Task: estimate the MS0 result for NbPt3S3Se5 (space group P3m1) (remark: doubtful: it includes the strain energy of another functional's geometry).
Answer: formation energy -0.44 eV per atom

Task: estimate the PBEsol result for Ti₆W₅Al (space group Immm, no. 71).
Answer: formation energy -0.05 eV per atom

Task: estimate the r²SCAN result for CoSc₂O (space group R-3m, no. 166).
Answer: formation energy -1.53 eV per atom

Q: What does PBEsol give for Pd₃Cd (space group P6₃/mmc, no. 194)?
A: The formation energy is -0.23 eV per atom.

Q: What does optB88-vdW give for Sn₂SbTe₂Se (space group Pm, no. 6)?
A: The formation energy is -0.17 eV per atom.

Q: What does HSE06 give for LaCo₂Ga₂ (space group P4/nmm, no. 129)?
A: The formation energy is -0.14 eV per atom.

Task: estimate the RPA@r2SCAN result for Ta₄AlSn (space group I422, no. 97).
Answer: formation energy 0.01 eV per atom

Q: What does LDA give for Y₄Sb₃Bi (space group P2/c, no. 13) (remark: doubtful: it includes the strain energy of another functional's geometry)?
A: The formation energy is -1.18 eV per atom.

Q: What does PET-MAD-S 1.6 (machine-learned potential) give for NaKMg₂BiSb (space group Aem2, no. 39)?
A: The formation energy is -0.64 eV per atom.

Q: What does PBEsol give for NaFeBi₂O₆ (space group R3, no. 146)?
A: The formation energy is -1.23 eV per atom.

Task: estimate the PET-OMAD-S (machine-learned potential) result for Hf₃Pb₃C₄Ge₂ (space group Pmm2, no. 25).
Answer: formation energy 0.74 eV per atom

Q: What does PET-MAD-S 1.6 (machine-learned potential) give for Ag2AlSbSe4 (space group Cmme)?
A: The formation energy is -0.35 eV per atom.

Task: estimate the vdW-DF3-opt1 result for WZrS₄ (space group Cmm2, no. 35).
Answer: formation energy -1.16 eV per atom

Q: What does TM give for Sn₂Cd₃S₃Se₂ (space group Imm2, no. 44) (remark: doubtful: it includes the strain energy of another functional's geometry)?
A: The formation energy is -0.34 eV per atom.

Q: What does HSE06 give for FeIr4Cd3 (space group P4/mmm)?
A: The formation energy is 0.14 eV per atom.

Q: What does LDA give for C₁₄H₁₂Ag₂F₆N₄S₄ (space group P-1, no. 2) (remark: doubtful: it includes the strain energy of another functional's geometry)?
A: The formation energy is -0.40 eV per atom.

Task: estimate the vdW-DF3-opt2 result for GaInAs₂ (space group Pmc2₁, no. 26).
Answer: formation energy -0.23 eV per atom

Task: estimate the SG4 result for In5Sb3As2 (space group C2).
Answer: formation energy -0.06 eV per atom

Task: estimate the OFR2 result for Au2HfSSe2 (space group C2/m).
Answer: formation energy -0.65 eV per atom

Task: estimate the PBEsol+D3 result for Sr₂HgGe (space group Pm-3m, no. 221) (remark: doubtful: it includes the strain energy of another functional's geometry).
Answer: formation energy -0.59 eV per atom

Q: What does r2SCAN+SOC give for Sc₄AsTeSe₃ (space group P-1, no. 2) (P-1-ordered, unlike-pair fraction 39%) (remark: doubtful: it includes the strain energy of another functional's geometry)?
A: The formation energy is -1.71 eV per atom.

Task: estimate the MACE-MPA-0+D3(BJ) (machine-learned potential) result for NaCuBi2O2S2 (space group P-4m2).
Answer: formation energy -0.95 eV per atom

Q: What does PET-OMAD-S (machine-learned potential) give for Cs₃Rb₂AuSbAs (space group R3m, no. 160)?
A: The formation energy is -0.44 eV per atom.

Task: estimate the PBEsol result for Ag₃TiF₇ (space group R3m, no. 160).
Answer: formation energy -2.00 eV per atom